{"compound": "Nb4AlC3(0001) (P63/mmc)/Mg3Sb2(10-11) (P-3m1)", "method": "r2SCAN+rVV10", "remark": "this method failed a lab check: work of separation", "work of separation [J/m2]": 2.12}
{"compound": "Fm-3m Ag(111) on R-3 CrI3(0001)", "method": "r2SCAN+rVV10", "shortest interfacial contact distance [Å]": 2.88, "interface dipole Δ [eV]": -0.57}
{"compound": "amorphous Al2O3 with a Ti3Be metal gate", "method": "r2SCAN with HSE06 band edges", "remark": "a learned potential made the glass; doubtful", "hole injection barrier [eV]": 4.51}
{"compound": "amorphous SiO2 with a Pd3Ca metal gate", "method": "DFT (r2SCAN)", "remark": "a learned potential made the glass", "metal gate effective work function [eV]": 3.485, "work function Φ of the detached electrode [eV]": 2.728, "unrelaxed W_sep [J/m2]": 1.253}
{"compound": "NbCrN on Cd2SeTe(110)", "method": "r2SCAN with HSE06 band edges", "remark": "this method failed its lab check", "electron injection barrier [eV]": 0.22, "hole injection barrier [eV]": 0.87}
{"compound": "Ga_Si at the Sc3Si5(11-20)/Si(001) interface", "system": "1.12×10¹⁴ per cm²", "method": "DFT (r2SCAN)", "remark": "a lone dopant may differ; an idealized interface; this method failed its lab check", "barrier height for electrons (ΦB,n) [eV]": 0.16, "hole barrier height [eV]": 0.61}
{"compound": "BaMg2P2(0001) (P-3m1) on Bi2Se3O10(110) (C2/c)", "method": "r2SCAN+rVV10 with HSE06 band edges", "valence band offset ΔEv (positive if lower in Bi2Se3O10) [eV]": 3.01}
{"compound": "amorphous HfO2 with a Mn3Ir metal gate", "method": "r2SCAN with HSE06 band edges", "remark": "a learned potential made the glass; doubtful", "hole injection barrier [eV]": 3.644}
{"compound": "S in place of Si at the interface of TiSi(001) on Si(111)", "system": "1.95×10¹⁴ per cm²", "method": "hybrid DFT (HSE06)", "remark": "a lone dopant may differ; an idealized interface; the same calculation in r2SCAN failed its lab check", "barrier height for electrons (ΦB,n) [eV]": 0.23, "hole barrier height [eV]": 0.92}
{"compound": "P21/c LaVO4(011) on I-42d AgAlS2(101)", "method": "r2SCAN+rVV10", "work of separation [J/m2]": 0.83, "shortest interfacial contact distance [Å]": 1.82, "interface dipole Δ [eV]": -1.66}
{"compound": "In0.3125Al0.0625Ga0.625As/Al0.5625Ga0.4375As0.375P0.625 heterojunction on GaAs(001)", "method": "HSE06+SOC", "conduction band offset ΔEc (positive if lower in In0.3125Al0.0625Ga0.625As) [eV]": 0.269, "valence band offset ΔEv (positive if lower in Al0.5625Ga0.4375As0.375P0.625) [eV]": 0.579, "calculated Eg(In0.3125Al0.0625Ga0.625As) [eV]": 1.000, "calculated Eg(Al0.5625Ga0.4375As0.375P0.625) [eV]": 1.848}
{"compound": "Im-3m Fe(100) on P42/mnm GeO2(100)", "method": "r2SCAN+rVV10 with HSE06 band edges", "remark": "this method failed a lab check: a barrier's change between two metals on one substrate", "electron injection barrier [eV]": -0.14, "hole injection barrier [eV]": 3.89}
{"compound": "Mo2C(101) (Pbcn)/Y2SiO5(10-1) (C2/c)", "method": "r2SCAN+rVV10", "remark": "this method failed a lab check: work of separation", "work of separation [J/m2]": 1.96}
{"compound": "Al in place of Ge or Si at the interface of Si0.75Ge0.25 on Si(001)", "system": "1.69×10¹⁴ per cm²", "method": "DFT (r2SCAN)", "remark": "the alloy is an ordered stand-in", "E(Si site, interior of Si) − E(main interface site) [eV]": 0.18, "relative energy ΔE (Si site, Si atomic layer 6, main interface site = 0) [eV]": 0.18, "relative energy (Si site in the 3rd Si atomic layer vs. main interface site) [eV]": 0.15, "substitutional impurity energy in the second atomic plane of silicon, referenced to the principal interface site [eV]": 0.13, "energy with respect to the main interfacial site when replacing Si in the first atomic layer of silicon [eV]": 0.14, "energy of the Si-site substitutional defect in the first atomic layer on the Si0.75Ge0.25 side, relative to the primary interface site [eV]": 0.04}
{"compound": "MoxW1−xSe2 (x = 0.75)/HfSeS bilayer", "method": "r2SCAN+rVV10 with HSE06 band edges", "conduction band offset ΔEc (positive if lower in HfSeS) [eV]": 0.949}
{"compound": "P-3m1 Sc2C(0001) on P4/nmm BaZrN2(001)", "method": "r2SCAN+rVV10 with HSE06 band edges", "remark": "this method failed a lab check: a barrier's change between two metals on one substrate", "electron injection barrier [eV]": 1.68, "hole injection barrier [eV]": 0.30}